DFT results

At the DFT (r2SCAN) level, Fe2Zr3Si3 [Cmcm] shows a maximum sphere-projected spin moment of 2.06 μ_B and an E(best non-AM order) − E(best AM order) of -30 meV per magnetic atom.
According to r2SCAN+U, ZrCr2Sr3O9 [C2] has a maximum sphere-projected spin moment of 1.64 μ_B.
At the DFT (r2SCAN) level, Ga5Rh6V [Cmmm] shows a maximum sphere-projected spin moment of 1.85 μ_B.
At the r2SCAN+U+rVV10 level, MnRbSbCl6 [P312] shows a maximum sphere-projected spin moment of 4.50 μ_B.
According to DFT (r2SCAN), Ir2CoSc4 [R-3m] has a maximum sphere-projected spin moment of 1.22 μ_B.
At the DFT (r2SCAN) level, GaAuV [P4/nmm] shows a maximum sphere-projected spin moment of 1.36 μ_B.
According to r2SCAN+U, Co2AgK3F9 [C2/m] has a maximum sphere-projected spin moment of 2.54 μ_B.
At the DFT (r2SCAN) level, CoMgLa [Cmcm] shows a maximum sphere-projected spin moment of 1.57 μ_B.
According to r2SCAN+U+rVV10, Ga2MnI2Br6 [C2/m] has a maximum sphere-projected spin moment of 4.55 μ_B.
At the DFT (r2SCAN) level, Ru4FeHf5 [P4/mmm] shows a maximum sphere-projected spin moment of 1.17 μ_B.
At the DFT (r2SCAN) level, Sn5Co2Ce4 [C2/m] shows a maximum sphere-projected spin moment of 1.44 μ_B.
According to DFT (r2SCAN), RhCa2SrO6 [P21/c] has a maximum sphere-projected spin moment of 1.28 μ_B and an E(best non-AM order) − E(best AM order) of -5.6 meV per magnetic atom.